Simulation summary

rVV10 run on PdPtSe4O10 in P-1 finished: density = 5.436 g/cm³, mean distance to the nearest neighbour = 1.788 Å, lattice constant a = 5.762 Å, lattice constant b = 6.721 Å, lattice constant c = 7.074 Å, mean distance from Pt to its 4 nearest neighbours = 2.053 Å
WC run on Zr, (11-20) surface slab, approximately 8 Å thick, with Nb on the outermost Zr sites finished: work function = 3.7 eV
DFT-PBE run on Ge2BiSbTe5 in Cm finished: lattice constant a = 13.71 Å, lattice constant b = 6.150 Å, lattice constant c = 9.760 Å, density = 6.158 g/cm³, mean distance to the nearest neighbour = 2.831 Å, mean distance from Bi to its 6 nearest neighbours = 3.160 Å
PBE+D3 run on Ag2P2Te5S in C2, No. 5 finished: highest zone-centre vibration of the computed cell = 442.8 cm⁻¹